[r2SCAN] rhombohedral CaRhF6 (calcium rhodium fluoride) in R-3: crystal elongation from the Wulff construction = 1.14, flatness of the equilibrium crystal habit = 1, surface energy weighted by Wulff facet area fractions = 0.30 J/m², E_f of a 5 nm nanoparticle = -2.632 eV per atom
[r2SCAN+rVV10] tetragonal Rb2ZnSnTe4 (rubidium zinc tin telluride) in I-42m: crystal elongation from the Wulff construction = 1.61, flatness of the equilibrium crystal habit = 1, fraction of the Wulff shape covered by the predominant {hkl} family = 41 %, surface energy weighted by Wulff facet area fractions = 0.35 J/m², E_f of a 5 nm nanoparticle = -0.683 eV per atom, sphericity of the Wulff shape = 0.93
[r2SCAN] rhombohedral LaHfN2 (lanthanum hafnium nitride) in R-3m: crystal elongation from the Wulff construction = 1.05, flatness of the equilibrium crystal habit = 1, fraction of the Wulff shape covered by the predominant {hkl} family = 93 %, surface energy weighted by Wulff facet area fractions = 1.12 J/m², E_f of a 5 nm nanoparticle = -1.632 eV per atom, sphericity of the Wulff shape = 0.83
[r2SCAN] rhombohedral NiPtF6 (nickel platinum fluoride) in R-3: crystal elongation from the Wulff construction = 1.12, flatness of the equilibrium crystal habit = 1, fraction of the Wulff shape covered by the predominant {hkl} family = 99 %, surface energy weighted by Wulff facet area fractions = 0.52 J/m², E_f of a 5 nm nanoparticle = -1.775 eV per atom, sphericity of the Wulff shape = 0.81
[r2SCAN] LiErS2 in R-3m: crystal elongation from the Wulff construction = 1, flatness of the equilibrium crystal habit = 1.65, fraction of the Wulff shape covered by the predominant {hkl} family = 62 %, surface energy weighted by Wulff facet area fractions = 0.51 J/m², E_f of a 5 nm nanoparticle = -2.043 eV per atom, sphericity of the Wulff shape = 0.83
[r2SCAN] rhombohedral BaEuF4 (barium europium fluoride) in R-3m: crystal elongation from the Wulff construction = 1.13, flatness of the equilibrium crystal habit = 1, fraction of the Wulff shape covered by the predominant {hkl} family = 80 %, surface energy weighted by Wulff facet area fractions = 0.36 J/m², E_f of a 5 nm nanoparticle = -4.065 eV per atom, sphericity of the Wulff shape = 0.84
[r2SCAN] Eu2O2S in P-3m1: crystal elongation from the Wulff construction = 1.18, flatness of the equilibrium crystal habit = 1, surface energy weighted by Wulff facet area fractions = 0.72 J/m², E_f of a 5 nm nanoparticle = -2.727 eV per atom
[r2SCAN] EuGa2Al2 in I4/mmm: crystal elongation from the Wulff construction = 1.01, flatness of the equilibrium crystal habit = 1, fraction of the Wulff shape covered by the predominant {hkl} family = 55 %, surface energy weighted by Wulff facet area fractions = 0.86 J/m², E_f of a 5 nm nanoparticle = -0.350 eV per atom, sphericity of the Wulff shape = 0.94
[r2SCAN] ScTaN2 in P63/mmc: crystal elongation from the Wulff construction = 1.16, flatness of the equilibrium crystal habit = 1, surface energy weighted by Wulff facet area fractions = 2.59 J/m², E_f of a 5 nm nanoparticle = -1.644 eV per atom, sphericity of the Wulff shape = 0.93
[r2SCAN] hexagonal Tl3PO4 (trithallium phosphate) in P63: crystal elongation from the Wulff construction = 1.85, flatness of the equilibrium crystal habit = 1, surface energy weighted by Wulff facet area fractions = 0.20 J/m², E_f of a 5 nm nanoparticle = -1.646 eV per atom, sphericity of the Wulff shape = 0.88
[r2SCAN] EuHBr in P4/nmm: crystal elongation from the Wulff construction = 1, flatness of the equilibrium crystal habit = 3.82, fraction of the Wulff shape covered by the predominant {hkl} family = 65 %, surface energy weighted by Wulff facet area fractions = 0.27 J/m², E_f of a 5 nm nanoparticle = -1.501 eV per atom, proportion of the equilibrium crystal habit covered by {001} faces = 65 %
[r2SCAN] orthorhombic Pr3Au6Sn5 intermetallic in Pmmn: crystal elongation from the Wulff construction = 1, flatness of the equilibrium crystal habit = 1.08, fraction of the Wulff shape covered by the predominant {hkl} family = 26 %, surface energy weighted by Wulff facet area fractions = 0.87 J/m², E_f of a 5 nm nanoparticle = -0.502 eV per atom, sphericity of the Wulff shape = 0.95
[r2SCAN] trigonal Eu2H3I in P-3m1: crystal elongation from the Wulff construction = 1.02, flatness of the equilibrium crystal habit = 1, surface energy weighted by Wulff facet area fractions = 0.41 J/m², E_f of a 5 nm nanoparticle = -0.938 eV per atom, proportion of the equilibrium crystal habit covered by {0001} faces = 15 %
[r2SCAN] rhombohedral PdPtF6 (palladium platinum fluoride) in R-3: crystal elongation from the Wulff construction = 1.15, flatness of the equilibrium crystal habit = 1, fraction of the Wulff shape covered by the predominant {hkl} family = 99 %, surface energy weighted by Wulff facet area fractions = 0.45 J/m², E_f of a 5 nm nanoparticle = -1.469 eV per atom, sphericity of the Wulff shape = 0.81
[r2SCAN] orthorhombic ErAsSe in Pnma: crystal elongation from the Wulff construction = 1.06, flatness of the equilibrium crystal habit = 1.69, fraction of the Wulff shape covered by the predominant {hkl} family = 50 %, surface energy weighted by Wulff facet area fractions = 0.59 J/m², E_f of a 5 nm nanoparticle = -1.528 eV per atom, sphericity of the Wulff shape = 0.85
[r2SCAN] rhombohedral neodymium oxide fluoride: crystal elongation from the Wulff construction = 1, flatness of the equilibrium crystal habit = 1.55, fraction of the Wulff shape covered by the predominant {hkl} family = 57 %, surface energy weighted by Wulff facet area fractions = 0.68 J/m², E_f of a 5 nm nanoparticle = -4.019 eV per atom, sphericity of the Wulff shape = 0.82
[r2SCAN] hexagonal Eu2Ir2Br (europium iridium bromide) in P-6m2: crystal elongation from the Wulff construction = 1, flatness of the equilibrium crystal habit = 2.74, fraction of the Wulff shape covered by the predominant {hkl} family = 48 %, surface energy weighted by Wulff facet area fractions = 0.68 J/m², E_f of a 5 nm nanoparticle = -0.942 eV per atom, sphericity of the Wulff shape = 0.80
[r2SCAN] EuZn2P2 in P-3m1: crystal elongation from the Wulff construction = 1, flatness of the equilibrium crystal habit = 1.01, fraction of the Wulff shape covered by the predominant {hkl} family = 84 %, surface energy weighted by Wulff facet area fractions = 0.57 J/m², E_f of a 5 nm nanoparticle = -0.765 eV per atom, sphericity of the Wulff shape = 0.84
[r2SCAN] orthorhombic BaLaGaO4 (barium lanthanum gallium oxide) in P212121: crystal elongation from the Wulff construction = 1.07, flatness of the equilibrium crystal habit = 1.04, fraction of the Wulff shape covered by the predominant {hkl} family = 23 %, surface energy weighted by Wulff facet area fractions = 1.04 J/m², E_f of a 5 nm nanoparticle = -2.865 eV per atom, sphericity of the Wulff shape = 0.95
[r2SCAN] tetragonal LaRuPO in P4/nmm: crystal elongation from the Wulff construction = 1, flatness of the equilibrium crystal habit = 1.28, fraction of the Wulff shape covered by the predominant {hkl} family = 44 %, surface energy weighted by Wulff facet area fractions = 1.34 J/m², E_f of a 5 nm nanoparticle = -2.063 eV per atom, sphericity of the Wulff shape = 0.92
[r2SCAN] orthorhombic PrPS in Pnma: crystal elongation from the Wulff construction = 1.51, flatness of the equilibrium crystal habit = 1.15, fraction of the Wulff shape covered by the predominant {hkl} family = 36 %, surface energy weighted by Wulff facet area fractions = 0.68 J/m², E_f of a 5 nm nanoparticle = -1.661 eV per atom